First-principles data

famatinite Cu₃S₄Sb, zirconium substituting for antimony, 1 in 4 by DFT-PBEsol => substitutional energy -3.4 eV
In2Ga2AlAs5 (I-4m2), (100) surface, 4.1 Å film by DFT-HSE06 => average nearest-neighbour interatomic distance 2.446 angstrom, distance between the top and bottom atomic planes of the slab 3.004 angstrom, shortest interatomic contact 2.394 angstrom